DFT-r2SCAN gives Ti3CrMn4 in P4/mmm (remark: doubtful: the average over energy may be far from the value at the Fermi level itself, and can even change the other way) a DOS near EF (about ±0.4 eV) of 0.863 states/eV per atom.
r2SCAN+rVV10 gives a neutral In-site vacancy (VIn) in MnPd6In in P4/mmm (32-atom cell) a DOS near EF (about ±0.4 eV) of 0.803 states/eV per atom, a spin polarisation in the vicinity of the Fermi level of -10.20 %, a net spin magnetisation per cell of 20.42 μB and a largest local magnetic moment (spin contribution) of 4.255 μB.
BLYP predicts that Sb replacing Ni (Sb(Ni)) in Cr3Si-type V3Ni (12.5% Sb) has a DOS near EF (about ±0.4 eV) of 1.294 states/eV per atom.
DFT-PBEsol predicts that neutral Sn on the Si site (SnSi) (next to 1 Ge and 3 Si) in Sn6GeSi3 in R3m (30-atom cell) (remark: doubtful: it relaxed to a cell whose proportions differ from the given one's by over 8%) has a DOS near EF (about ±0.4 eV) of 0.150 states/eV per atom.
DFT-PBEsol gives Bi replacing Sb (BiSb) in Ag2GeSbS4 in Pmn21 (1 in 4) a DOS near EF (about ±0.4 eV) of 0.149 states/eV per atom.
DFT-r2SCAN gives Se replacing S (SeS) (next to 4 Ba and 2 La) in Ba5La3S8 in R-3m (1 in 16) a DOS near EF (about ±0.4 eV) of 0.349 states/eV per atom.
DFT-PBEsol predicts that As replacing Ni (AsNi) in Ni3In in P63/mmc (1 in 18) has a DOS near EF (about ±0.4 eV) of 0.946 states/eV per atom and a largest local magnetic moment (spin contribution) of 0.000 μB.
DFT-PBEsol gives In replacing Sn (InSn) (site 1 of 3) in Bi2Sn3As6 in Cm (1 in 9) a DOS near EF (about ±0.4 eV) of 0.287 states/eV per atom.
DFT-HSE06 gives neutral Pt on the Zn site (PtZn) (site 1 of 5) in Sr2PtZn7 in P-4m2 (30-atom cell) a DOS near EF (about ±0.4 eV) of 0.376 states/eV per atom.
DFT-r2SCAN predicts that N replacing O (NO) in Y2Sc6O in Fm-3m (1 in 4) has a DOS near EF (about ±0.4 eV) of 1.472 states/eV per atom.
DFT-HSE06 predicts that Zr substituting for Hf in Ba3ScHf2O9 in P-3m1 (1 in 4) has a DOS near EF (about ±0.4 eV) of 0.475 states/eV per atom.
DFT-r2SCAN gives a neutral Ge-site vacancy (VGe) in La2AlGe2 in P4/mbm (30-atom cell) a DOS near EF (about ±0.4 eV) of 0.487 states/eV per atom.
MS0 predicts that WTi2SnS8 in C2/m has a DOS near EF (about ±0.4 eV) of 0.342 states/eV per atom.
AM05 predicts that As3Se2 in R-3m has a DOS near EF (about ±0.4 eV) of 0.417 states/eV per atom.
DFT-PBEsol predicts that Co3Sn2 in R-3m has a DOS near EF (about ±0.4 eV) of 1.292 states/eV per atom, a spin polarisation in the vicinity of the Fermi level of -34.94 % and a largest local magnetic moment (spin contribution) of 0.457 μB.
DFT-PBEsol predicts that a neutral Ga-site vacancy (VGa) (site 3 of 3) in Mg2PdGa8 in P4/mmm (33-atom cell) has a DOS near EF (about ±0.4 eV) of 0.363 states/eV per atom.
DFT-PBEsol predicts that Pd substituting for Nb in Nb in Im-3m (1 in 32) has a DOS near EF (about ±0.4 eV) of 1.303 states/eV per atom.
DFT-HSE06 gives a neutral Mo-site vacancy (VMo) (next to 4 Al, 9 Mo and 1 Ti) in TiMo5Al2 in R-3m (32-atom cell) a DOS near EF (about ±0.4 eV) of 0.585 states/eV per atom.
r2SCAN+SOC predicts that Ba5SrZn6Ga2 in P1 (middle pair) has a DOS near EF (about ±0.4 eV) of 0.773 states/eV per atom.
GFN1-xTB (tight binding) gives Sn2Si6C5Ge3 in Pm a DOS near EF (about ±0.4 eV) of 0.154 states/eV per atom.
r2SCAN+SOC gives Se replacing O (SeO) in MgSc2ZrO in P2/m (1 in 6) a DOS near EF (about ±0.4 eV) of 0.646 states/eV per atom.
r2SCAN+D3(BJ) predicts that Se substituting for Te (next to 1 Sn, 1 Ti and 1 Zr) in Zr2TiSnTe8 in P2/m (1 in 16) has a DOS near EF (about ±0.4 eV) of 0.386 states/eV per atom.
DFT (LDA) gives Sn3Ge2 in Cm a DOS near EF (about ±0.4 eV) of 0.106 states/eV per atom.
HISS gives W substituting for Ti in delta′-Ti2N in I41/amd (1 in 20) a DOS near EF (about ±0.4 eV) of 0.329 states/eV per atom.
DFT-PBEsol gives V12Ga2NiPd in Fm-3 a DOS near EF (about ±0.4 eV) of 1.312 states/eV per atom, a spin polarisation in the vicinity of the Fermi level of 2.35 %, a largest local magnetic moment (spin contribution) of 0.166 μB and a formation energy referenced to the Pm-3 phases of V6GaNi and V6GaPd of -5.690 meV atom⁻¹.
DFT-r2SCAN predicts that Ag replacing Nb (AgNb) in WC-type NbN in P-6m2 (1 in 27) (remark: doubtful: the average over energy may be far from the value at the Fermi level itself, and can even change the other way) has a DOS near EF (about ±0.4 eV) of 0.134 states/eV per atom.
DFT-HSE06 gives MoPt3 in P63/mmc a DOS near EF (about ±0.4 eV) of 0.507 states/eV per atom, a Hill-averaged shear modulus GH of 113.0 GPa, a VRH-averaged elastic modulus E of 300.8 GPa, an elastic constant C11 of 471.3 GPa, an elastic constant C12 of 238.5 GPa and an elastic constant C13 of 190.7 GPa.
DFT-PBEsol gives Se replacing P (SeP) (next to 6 Hf and 3 Os) in HfOsP in P31m (1 in 9) a DOS near EF (about ±0.4 eV) of 0.440 states/eV per atom.
DFT-HSE06 gives Ag replacing Au (AgAu) in BaAuZn2Ge in I4mm (1 in 5) a DOS near EF (about ±0.4 eV) of 0.325 states/eV per atom.
DFT-PBEsol gives In replacing Sn (InSn) in Nb3Mo3SnGe in R3 (1 in 4) a DOS near EF (about ±0.4 eV) of 0.517 states/eV per atom.
DFT-r2SCAN gives Ge4Bi3InTe10 in Pm a DOS near EF (about ±0.4 eV) of 0.204 states/eV per atom.
DFT-r2SCAN predicts that neutral Co on the Al site (CoAl) in Mn3Co4Al in I4/mmm (32-atom cell) has a DOS near EF (about ±0.4 eV) of 0.692 states/eV per atom, a spin polarisation in the vicinity of the Fermi level of 49.33 %, a net spin magnetisation per cell of 54.05 μB and a largest local magnetic moment (spin contribution) of 3.108 μB.